formula & space group & case & functional & remark & formation energy with Fermi level in mid gap [eV] \\
\hline
K4Na2Si6O15 & C2/c & Ba on K's site, site 8f at 0.06 0.13 0.17, in the growth that favours it most & r2SCAN with HSE06 band edges & further charges may be stable & -0.78 \\
monoclinic Ba$_{2}$LaTaO$_{6}$ & P2$_{1}$/c & H$_{i}$ defect, in the growth regime where the defect forms most readily & r2SCAN with HSE06 band edges & - & 0.64 \\
Hg2GeO4 & Fddd & Li on Hg's site, in equilibrium with the phases into which the crystal would decompose & r2SCAN+rVV10 with HSE06 band edges & - & 1.83 \\
monoclinic Li$_{5}$ReO$_{6}$ & C2/m & W$_{Re}$ defect, in the growth regime where the defect forms most readily & r2SCAN with HSE06 band edges & - & 0.71 \\
cubic Mg$_{6}$GeO$_{8}$ & Fm$\bar{3}$m & Sb$_{Ge}$ defect, in the growth regime where the defect forms most readily & r2SCAN with HSE06 band edges & - & 0.35 \\
orthorhombic Ca$_{2}$Al$_{2}$Sn$_{2}$O$_{9}$ & Pbcn & Cr$_{Sn}$ defect, in the growth regime where the defect forms most readily & r2SCAN with HSE06 band edges & - & 0.77 \\
rutile MgF2 & P42/mnm & O on F's site, in the growth that favours it most & r2SCAN with HSE06 band edges & - & 1.73 \\
tetragonal AgZnVO$_{4}$ & I$\bar{4}$ & Mo$_{V}$ defect, chemical potential limit: equilibrium with host decomposition phases & r2SCAN with HSE06 band edges & further charges may be stable & 0.81 \\
orthorhombic SrLuCuS$_{3}$ & Cmcm & Mn$_{Cu}$ defect, in the growth regime where the defect forms most readily & r2SCAN with HSE06 band edges & further charges may be stable & 0.53 \\
triclinic Hf$_{7}$TiO$_{16}$ & P1 & Nb$_{Hf}$ defect, Wyckoff position 1a at (0.48, 0.48, 0.5), chemical potentials most favourable to the defect & r2SCAN with HSE06 band edges & further charges may be stable & -1.02 \\
double perovskite Ba2MgWO6 & Fm-3m & Ba on Mg's site, in the growth that favours it most & r2SCAN with HSE06 band edges & - & 3.54 \\
Sb2Se3 & C2/m & Gd on Sb's site, site 4i at 0.3 0 0.86, in the growth that favours it most & r2SCAN+rVV10 with HSE06 band edges & - & 0.04 \\
monoclinic Cu$_{2}$ZnSiTe$_{3}$S & Cm & Mn$_{Zn}$ defect, in the growth regime where the defect forms most readily & r2SCAN with HSE06 band edges & - & 0.15 \\
Sr2ScGaO5 & Ima2 & Mg on Sc's site, in the growth that favours it most & r2SCAN with HSE06 band edges & further charges may be stable & -0.24 \\
monoclinic gallium niobate & C2/m & V$_{Nb}$ defect, in the growth regime where the defect forms most readily & r2SCAN with HSE06 band edges & further charges may be stable & 6.20 \\
rhombohedral RbDyO$_{2}$ & R$\bar{3}$m & Mn$_{Dy}$ defect, in the growth regime where the defect forms most readily & r2SCAN with HSE06 band edges & - & 1.42 \\
orthorhombic La$_{3}$BO$_{3}$N$_{2}$ & Pnma & N$_{O}$ defect, Wyckoff position 4c at (0.4, 0.25, 0.42), growth conditions giving the defect its lowest formation energy & r2SCAN with HSE06 band edges & - & 0.84 \\
Ca4Si2O7F2 & P21/c & Mn on Ca's site, site 4e at 0.03 0.08 0.32, in the growth that favours it most & r2SCAN with HSE06 band edges & - & 0.37 \\
Sr3Ge2B6O16 & P-1 & Al on Ge's site, in the growth that favours it most & r2SCAN with HSE06 band edges & further charges may be stable & -0.23 \\
orthorhombic Cd$_{3}$ZnO$_{4}$ & Pmn2$_{1}$ & Zn$_{i}$ defect, in the growth regime where the defect forms most readily & r2SCAN with HSE06 band edges & further charges may be stable & -0.90 \\
orthorhombic ZnInAlO$_{4}$ & Cmcm & Mn$_{Zn}$ defect, in the growth regime where the defect forms most readily & r2SCAN with HSE06 band edges & further charges may be stable & 0.10 \\
wurtzite cadmium selenide & - & Gd$_{Cd}$ defect, in the growth regime where the defect forms most readily & r2SCAN+rVV10 with HSE06 band edges & further charges may be stable & 0.44 \\
tetragonal CsBa$_{2}$Ta$_{3}$O$_{10}$ & P4/mmm & W$_{Ta}$ defect, 2h site at (0.5, 0.5, 0.21), under the most favorable growth conditions for the defect & r2SCAN with HSE06 band edges & further charges may be stable & -1.06 \\
dehydroxylated pyrophyllite (Al$_{2}$Si$_{4}$O$_{11}$) & - & Al$_{Si}$ defect, 2i site, fractional coordinates 0.41, 0.14, 0.3, growth regime where this defect forms most readily & r2SCAN+rVV10 with HSE06 band edges & further charges may be stable & -0.15 \\